monoclinic La8Sc2In (C2/m)
functional: r²SCAN
shear modulus: 18.9 GPa
Young's modulus E: 46.9 GPa
Poisson's coefficient ν: 0.24
mass density: 5.93 g/cc
B: 29.9 GPa
AU: 0.77

hexagonal HfCrGe (P-62m)
functional: r²SCAN
shear modulus: 94.0 GPa
Young's modulus E: 229 GPa
Poisson's coefficient ν: 0.22
mass density: 10.2 g/cc
B: 135 GPa
AU: 0.35

trigonal Ba3CaTe2O9 (P-3m1)
functional: r²SCAN
shear modulus: 67.5 GPa
Young's modulus E: 170 GPa
Poisson's coefficient ν: 0.26
mass density: 6.14 g/cc
B: 116 GPa
AU: 0.09

Ca2CoCu3Ge4 (P-4m2)
functional: r²SCAN
shear modulus: 40.8 GPa
Young's modulus E: 105 GPa
Poisson's coefficient ν: 0.29
mass density: 6.02 g/cc
B: 84.8 GPa
AU: 0.09

rhombohedral Y2PtTe (R-3m)
functional: r²SCAN+rVV10
shear modulus: 31.9 GPa
Young's modulus E: 83.6 GPa
Poisson's coefficient ν: 0.31
mass density: 7.77 g/cc
B: 73.0 GPa
AU: 0.89

CuRh2O4 (I41/amd)
functional: r²SCAN
shear modulus: 47.7 GPa
Young's modulus E: 131 GPa
Poisson's coefficient ν: 0.38
mass density: 7.27 g/cc
B: 162 GPa
AU: 0.68

tetragonal TaCrRh6 (P4/mmm)
functional: r²SCAN
shear modulus: 150 GPa
Young's modulus E: 378 GPa
Poisson's coefficient ν: 0.26
mass density: 12.6 g/cc
B: 258 GPa
AU: 0.39

LaCuMgS3 (P21/m)
functional: r²SCAN
shear modulus: 37.3 GPa
Young's modulus E: 94.7 GPa
Poisson's coefficient ν: 0.27
mass density: 4.41 g/cc
B: 66.0 GPa
AU: 0.41

NiPt3 (Pmmm)
functional: r²SCAN
shear modulus: 73.2 GPa
Young's modulus E: 200 GPa
Poisson's coefficient ν: 0.37
mass density: 18.6 g/cc
B: 250 GPa
AU: 1.7

tetragonal MnPt2 (I41/amd)
functional: r²SCAN
shear modulus: 89.1 GPa
Young's modulus E: 234 GPa
Poisson's coefficient ν: 0.31
mass density: 16.5 g/cc
B: 206 GPa
AU: 0.43

trigonal BaZnO2 (P3121)
functional: r²SCAN
shear modulus: 36.4 GPa
Young's modulus E: 96.5 GPa
Poisson's coefficient ν: 0.33
mass density: 5.80 g/cc
B: 92.9 GPa
AU: 0.08

hexagonal ZrZnAl (P-6m2)
functional: r²SCAN
shear modulus: 87.9 GPa
Young's modulus E: 211 GPa
Poisson's coefficient ν: 0.20
mass density: 5.84 g/cc
B: 116 GPa
AU: 0.26

trigonal InRu2O6 (P-3m1)
functional: r²SCAN
shear modulus: 72.1 GPa
Young's modulus E: 185 GPa
Poisson's coefficient ν: 0.28
mass density: 6.32 g/cc
B: 128 GPa
AU: 0.75

Ca3Mg2Cu2P4 (P-3m1)
functional: r²SCAN
shear modulus: 51.2 GPa
Young's modulus E: 124 GPa
Poisson's coefficient ν: 0.21
mass density: 3.22 g/cc
B: 69.2 GPa
AU: 0.13

monoclinic Ca3SnSi2O9 (P21/c)
functional: r²SCAN
shear modulus: 61.6 GPa
Young's modulus E: 158 GPa
Poisson's coefficient ν: 0.28
mass density: 3.79 g/cc
B: 119 GPa
AU: 0.08

tetragonal MgRu2Al3 (P4/mmm)
functional: r²SCAN
shear modulus: 93.2 GPa
Young's modulus E: 225 GPa
Poisson's coefficient ν: 0.21
mass density: 5.78 g/cc
B: 122 GPa
AU: 0.79

tetragonal Sr3YSn12 (P4/mmm)
functional: r²SCAN
shear modulus: 26.4 GPa
Young's modulus E: 67.2 GPa
Poisson's coefficient ν: 0.27
mass density: 6.64 g/cc
B: 48.8 GPa
AU: 0.23

Sc2MnAuC (P4/mmm)
functional: r²SCAN
shear modulus: 79.9 GPa
Young's modulus E: 197 GPa
Poisson's coefficient ν: 0.23
mass density: 7.35 g/cc
B: 122 GPa
AU: 0.20

CaNiAs (I41md)
functional: r²SCAN
shear modulus: 43.3 GPa
Young's modulus E: 111 GPa
Poisson's coefficient ν: 0.29
mass density: 5.06 g/cc
B: 84.8 GPa
AU: 0.07

monoclinic LaCoF7 (P21/c)
functional: r²SCAN+U
shear modulus: 23.4 GPa
Young's modulus E: 59.4 GPa
Poisson's coefficient ν: 0.27
mass density: 4.28 g/cc
B: 36.3 GPa
AU: 3.9

CaIn2Ga (P4/mmm)
functional: r²SCAN
shear modulus: 28.3 GPa
Young's modulus E: 70.1 GPa
Poisson's coefficient ν: 0.24
mass density: 5.93 g/cc
B: 44.5 GPa
AU: 0.09

NiPd3Se8 (C2/m)
functional: r²SCAN+rVV10
shear modulus: 27.5 GPa
Young's modulus E: 72.0 GPa
Poisson's coefficient ν: 0.31
mass density: 7.19 g/cc
B: 53.7 GPa
AU: 2.7

orthorhombic ZrSi2 (Cmcm)
functional: r²SCAN
shear modulus: 101 GPa
Young's modulus E: 240 GPa
Poisson's coefficient ν: 0.19
mass density: 4.87 g/cc
B: 128 GPa
AU: 0.30
observed: Young's modulus = 270 GPa (orthorhombic), Poisson's ratio = 0.22, density = 4880 kg/m³ (orthorhombic)

monoclinic CaMgCuGa (C2/m)
functional: r²SCAN
shear modulus: 27.4 GPa
Young's modulus E: 69.3 GPa
Poisson's coefficient ν: 0.26
mass density: 3.95 g/cc
B: 48.9 GPa
AU: 1.8

rhombohedral KSn2(AsO4)3 (R-3c)
functional: r²SCAN
shear modulus: 32.4 GPa
Young's modulus E: 87.8 GPa
Poisson's coefficient ν: 0.35
mass density: 4.17 g/cc
B: 99.9 GPa
AU: 2.0

orthorhombic CaPtGe (Imm2)
functional: r²SCAN
shear modulus: 43.7 GPa
Young's modulus E: 114 GPa
Poisson's coefficient ν: 0.30
mass density: 8.61 g/cc
B: 91.7 GPa
AU: 0.30

rhombohedral CuRhF6 (R-3)
functional: r²SCAN
shear modulus: 38.2 GPa
Young's modulus E: 93.0 GPa
Poisson's coefficient ν: 0.22
mass density: 5.09 g/cc
B: 51.8 GPa
AU: 2.0

tetragonal YCu4Au8 (I4/mmm)
functional: r²SCAN
shear modulus: 31.4 GPa
Young's modulus E: 87.4 GPa
Poisson's coefficient ν: 0.39
mass density: 14.7 g/cc
B: 135 GPa
AU: 0.59

tetragonal CaHI (P4/nmm)
functional: r²SCAN+rVV10
shear modulus: 17.3 GPa
Young's modulus E: 42.1 GPa
Poisson's coefficient ν: 0.21
mass density: 3.97 g/cc
B: 21.0 GPa
AU: 1.6
observed: density = 3.65 g/cm³ (PbClF type, 298 K)

orthorhombic YSb3O9 (Cmcm)
functional: r²SCAN
shear modulus: 55.4 GPa
Young's modulus E: 148 GPa
Poisson's coefficient ν: 0.34
mass density: 6.03 g/cc
B: 152 GPa
AU: 5.9

orthorhombic AgNbO(SeO3)2 (Cmcm)
functional: r²SCAN+rVV10
shear modulus: 38.4 GPa
Young's modulus E: 92.2 GPa
Poisson's coefficient ν: 0.20
mass density: 5.18 g/cc
B: 46.2 GPa
AU: 2.4

Rb3AuTe2 (R-3c)
functional: r²SCAN+rVV10
shear modulus: 4.2 GPa
Young's modulus E: 11.5 GPa
Poisson's coefficient ν: 0.37
mass density: 4.36 g/cc
B: 14.9 GPa
AU: 0.71